Within DD-PBE0 on HSE06 geometries, a nearest-neighbor C_B–V_B pair in c-boron nitride (charge -1, spin 1/2, about Cs symmetry, nucleus: C with 4 N at 1.40 to 1.55 Å, part of the defect, 4.05 Å from the atom with the most spin) is found to have a ¹³C isotropic hyperfine parameter a_iso of 0.76 MHz, a b(¹³C) (where A∥ = a + 2b) of 0.38 MHz and a local spin population from Voronoi analysis of 0.001 electrons.